Calculated properties

With LAK on r²SCAN geometries, we obtain for an O atom (bonded to 3 In; 2.74 Å from the defect) at interstitial H (charge -1; as H on metal; nearest metals In at 1.8 Å, In at 1.9 Å, Zn at 2.8 Å, Zn at 3.0 Å and Zn at 3.3 Å) in amorphous InGaZnO4 of low density (5.24 g/cm³) (remark: such values missed their lab check; a learned potential made the glass; usually not the lowest form at this charge; includes a lasting rearrangement of the glass) a C_Q (e²qQ/h) of ¹⁷O of 4.45 MHz.
With rev-vdW-DF2, we obtain for the band of the antisymmetric C-H stretch of CH3 bonded to O (6 modes per cell) at the reacting site after the step O-H* + Hf(OMe)4 → O-Hf(OMe)3* + MeOH on α-cristobalite SiO2(101) surface with 4.9 single silanol groups per nm² (simulation cell of 1.6 nm²) (remark: the product may have lower forms) a d_avg of the bonds involved in the stretching mode of 1.104 Å.
Calculations on P63mc 4H-SiC with 2.08% In occupancy of the C sublattice (1.0×10²¹ cm⁻³) (charge-neutral periodic doping, hexagonal site bonded to 4 silicon atoms, cell fixed to the undoped r2SCAN lattice, dopant site symmetry 3m, no spin-orbit interaction) with TASK on r²SCAN geometries (remark: not checked against measurements; another form is close in energy, and other methods may prefer it) yield an In contribution to the conduction band minimum of 3.7 % and a CBM spin splitting (minority − majority) of 0.019 eV.
With non-spin-polarized r²SCAN+rVV10//rev-vdW-DF2 in VASP, we obtain for the reaction SiOCH(CH2N(CH3)2)(CH3)* → dmap* + Si* on NiSi(111) (dmap: 1-dimethylamino-2-propoxide) (remark: the same calculation in rev-vdW-DF2 missed its lab check; these minima needn't be the lowest) a forward reaction barrier relative to the local minimum directly before the TS of 0.021 eV and a reverse reaction barrier, E_b,rev, from the minimum reached by downhill relaxation from the TS to the product side of 1.070 eV.
With LDA, we obtain for antipolar HfO2 (orthorhombic, Pbca, No. 61) with an overall Si cation-site occupancy of 12.5% and dopants filling consecutive cation planes in sequence parallel to the polar phase's ac plane (no applied stress or strain, modeled with a Hf28Si4O64 cell) (remark: not checked against measurements; the monoclinic phase is strongly distorted) an energy difference from the monoclinic phase, E − E_monoclinic of 117.7 meV per formula unit.
With r²SCAN + Boltzmann transport with a constant mean free path, we obtain for tetragonal SrNi2As2 (space group I4/mmm) (r2SCAN-optimized geometry) (remark: this method missed its lab check; the bands' parts of the mean Hall coefficient nearly cancel, so unequal scattering could change even its sign; so anisotropic that a polycrystal's value can lie far from the mean) an apparent Hall density at T = 295 K based on the magnitude of the average R_H of 85.3 ×10²² cm⁻³ and a μ_H/λ at 295 K (mean free path λ in nm) of 0.0612 cm²/Vs.
With LC-ωPBE-D3(BJ)/SMD//B3LYP-D4 with no outer waters, we obtain for the aqueous equilibrium [In(HO2)(H2O)5]²⁺ + HO2⁻ ⇌ [In(HO2)2(H2O)5]⁺ (ligand, in any protonation state: peroxide) (remark: the same calculation in ωB97M-V/SMD missed its lab check; the method's mean absolute error on like measurements is 8.8 log units) a common logarithm of the equilibrium binding constant at 25 °C of 10.3.
With binary-encounter-Bethe (BEB) theory on Hartree-Fock orbitals with an ωB97M-V threshold, we obtain for gaseous (CH2SiH2)2 (name: 1,3-disilacyclobutane) a maximum total electron-impact ionization cross section of 13.0 Å².
With LAK on r²SCAN geometries, we obtain for an O atom (bonded to 2 In and 2 Zn at 1.97 to 2.23 Å) in a-In-Zn-O (cation ratio In:Zn = 1:1) (melt-quench model no. 3, without defects) (remark: such values missed their lab check; a learned potential made the glass) a C_Q (e²qQ/h) of ¹⁷O of -1.71 MHz.
With HSE06+rVV10 on r²SCAN+rVV10 geometries, we obtain for single Nb atom on S-deficient freestanding monolayer 1T-ZrS2, one S atom removed from the top surface (relaxed adsorption geometry, approach from above, periodic sheet of 47 atoms) a highest occupied level relative to vacuum on the atom side of -5.48 eV and an ε_LUMO relative to E_vac on the atom's side of -4.61 eV.
With ωB97M-V//r²SCAN+rVV10 with a CCSD(T) cluster correction, we obtain for the reaction O-H* + MoO2Br2 → O-MoO2Br* + HBr on beta-Si3N4 (0001) with 6.0 OH and 6.0 NH groups per nm² (supercell area of 1.50 nm²) (remark: r2SCAN+rVV10 missed its lab check on barriers; the slab has a lower form) an apparent activation energy relative to the separated reactants of 0.20 eV.
Calculations on an unsupported (001) nanosheet comprising 6 cationic layers of orthorhombic Pca21-ZrO2 (polar axis c, 1×2 cell, with 2 × (OH⁻ added on the positive face and H⁺ added on the negative face), doped with 2 N for O and 1 O vacancy per 53 Å² cell, dopants in the outermost cation layer at the polarization's positive face) with r²SCAN+rVV10 (remark: not checked against measurements; includes a lasting rearrangement of the host) yield a N dopant formation energy with NH3 as the source and H2O as the sink of 2.156 eV per N.